rev-vdW-DF2 gives one Pt adatom on Si(111):H (one H on each surface Si) (incl. any reaction with the surface) (remark: the same calculation in r2SCAN+rVV10 missed its lab check; it reacts with the surface, and a lower structure may well be missing; the program warned about an electronic state) an atomic binding energy to the surface, referenced to the atom in vacuum (positive if bound) of 4.48 eV.

RPBE gives a single Ag adatom on TiN(111), with a full layer of O in the places of the next N (unreacted with the surface) (remark: the same calculation in r2SCAN+rVV10 missed its lab check; an idealized termination) an atomic binding energy to the surface, referenced to the atom in vacuum (positive if bound) of 0.53 eV.

HSE06+D3(BJ)//r²SCAN+rVV10 predicts that a single Ir adatom on bare Si0.5Ge0.5(100), with buckled dimers (p(2×2)) (incl. any reaction with the surface) (remark: the same calculation in r2SCAN+rVV10 missed its lab check; an atom lies within the surface; it reacts with the surface, and a lower structure may well be missing; the program warned about an electronic state) has an atomic binding energy to the surface, referenced to the atom in vacuum (positive if bound) of 5.99 eV.

r²SCAN+rVV10 gives an adsorbed Ti monomer on clean NiSi(010) (Miller indices referred to the Pnma cell with shortest edge b) (incl. any reaction with the surface) (remark: this method missed its lab check; may include a change of the surface itself; it reacts with the surface, and a lower structure may well be missing; the thin slab distorts; the surface is metastable, as it has a lower form) an atomic binding energy to the surface, referenced to the atom in vacuum (positive if bound) of 5.52 eV.